With a mean-field microkinetic model on optB88-vdW//rev-vdW-DF2 (worse than guessing on published processes), we obtain for thermal ALD, film: NiSi, starting surface: NiSi(111), mixed Ni/Si termination, pulse sequence: Ni(CH₂CHCH₂)₂, SiH₂I₂ (doses: 10 Pa for 2 s then 100 Pa for 10 s, with 5 s purges) (remark: this model missed its lab check; growth from the precursor alone may be false; the model has no sink for the precursor's carbon, so any that stays limits growth; some by-products' volatility is assumed; no growth of NiSi, with solid C favoured; that may be false, as this functional puts deposition too far uphill) a net Ni growth per cycle (100 °C) of 0.00 atoms/nm², a net Si growth per cycle (100 °C) of 0.00 atoms/nm², a net Ni growth per cycle (200 °C) of 0.031 atoms/nm² and a net Si growth per cycle (200 °C) of 0.031 atoms/nm². With a mean-field microkinetic model on RPBE//rev-vdW-DF2 (worse than guessing on published processes), we obtain for thermal-mode ALD of NiSi₂, step 1 Ni(CH₂CHCH₂)₂, step 2 Si₃H₈, on the Si-terminated NiSi₂(111) growth surface (doses: 10 Pa for 2 s then 100 Pa for 10 s, with 5 s purges) (remark: this model missed its lab check; growth from the precursor alone may be false; the model has no sink for the precursor's carbon, so any that stays limits growth; saturation is unsure, as dense layers rebuild the surface; no growth of NiSi2, with solid SiC favoured; that may be false, as this functional puts deposition too far uphill) a net Ni growth per cycle (100 °C) of 0.00 atoms/nm² and a net Si growth per cycle (100 °C) of 0.00 atoms/nm². Calculations on thermal ALD of Ni2Si on Ni-terminated δ-Ni2Si(100) (axes b < a < c) from Ni(Me-amd)2, then SiH3Cl (doses: 10 Pa for 2 s then 100 Pa for 10 s, with 5 s purges, Me-amd: N,N'-dimethylacetamidinate) with a mean-field microkinetic model on optB88-vdW//rev-vdW-DF2 (worse than guessing on published processes) (remark: this model missed its lab check; growth from the precursor alone may be false; the precursor already loosens a ligand as it lands; the model has no sink for the precursor's carbon, so any that stays limits growth; saturation is unsure, as dense layers rebuild the surface; unlimited, CVD-like growth from an endless supply of gas, off the film's composition, with solid C favoured) yield a net Ni growth per cycle (100 °C) of 500 atoms/nm², a net Si growth per cycle (100 °C) of 5.0 atoms/nm², a net Ni growth per cycle (200 °C) of 76000 atoms/nm², a net Si growth per cycle (200 °C) of 76000 atoms/nm², a net Ni growth per cycle (300 °C) of 140000 atoms/nm² and a net Si growth per cycle (300 °C) of 290000 atoms/nm².